{"formula": "reconstructed m-HfO₂(001) with S_O substitutions at 8.5 nm⁻², introduced after reconstruction of the bare surface", "case": "recoil ejection of HfS4 from the surface, outward-normal kick to the whole HfS₄ group incl. shared ligands, 2 Hf-O and 7 S-Hf bonds to the surface, Hf 1.38 Å below the highest atom, 1.06 nm² cell, 0 K, one trajectory, 17.59 eV recoil, departing fragment = kicked atoms plus ligands that stayed on them, minus any that broke away", "xc": "r2SCAN molecular dynamics", "kinetic energy of the departing fragment along the normal (at 173.79 fs) [eV]": 1.85, "kinetic energy of the departing fragment along the normal (at 194.79 fs) [eV]": 1.59, "kinetic energy of the departing fragment along the normal (at 242.64 fs) [eV]": 1.21, "kinetic energy of the departing fragment along the normal (at 296.81 fs) [eV]": 0.97}
{"formula": "Cl-modified Si(100) (13.5 Cl atoms/nm² added to the clean p(2×2) buckled-dimer surface)", "case": "recoil ejection of SiCl3 from the surface, kick along the outward normal to the group SiCl3 as a whole, which has 1 Si-Si bond to the surface and whose Si lies 1.88 Å below the highest atom, 1.18 nm² cell at 0 K, one trajectory after a recoil of 3.445 eV, the departing fragment being the kicked atoms with any ligands that hung on them, less any that have broken away", "xc": "r2SCAN molecular dynamics", "remark": "may be off, as the trajectory didn't conserve energy well", "kinetic energy of the departing fragment along the normal (at 23.68 fs) [eV]": 2.95, "kinetic energy of the departing fragment along the normal (at 51.5 fs) [eV]": 2.08, "kinetic energy of the departing fragment along the normal (at 83.3 fs) [eV]": 1.23, "kinetic energy of the departing fragment along the normal (at 131 fs) [eV]": 0.36, "kinetic energy of the departing fragment along the normal (at 270.11 fs) [eV]": 0.13, "kinetic energy of the departing fragment along the normal (at 373.45 fs) [eV]": 0.11}
{"formula": "initially bare amorphous InGaZnO4, then modified (added HCl: 7.7 per nm²)", "case": "recoil ejection of ZnCl from the surface, kick along the outward normal to the group ZnCl as a whole with ligands that it shared with its neighbours, which has 1 Zn-O, 2 Zn-Cl and 1 Cl-Zn bonds to the surface and whose Zn lies 0.91 Å below the highest atom, 1.16 nm² cell at 0 K, one trajectory after a recoil of 5.208 eV, the departing fragment being the kicked atoms with any ligands that hung on them, less any that have broken away", "xc": "r2SCAN molecular dynamics", "remark": "may be off, as the trajectory didn't conserve energy well; a learned potential made the glass", "kinetic energy of the departing fragment along the normal (at 227.8 fs) [eV]": 0.36, "kinetic energy of the departing fragment along the normal (at 284.8 fs) [eV]": 0.18}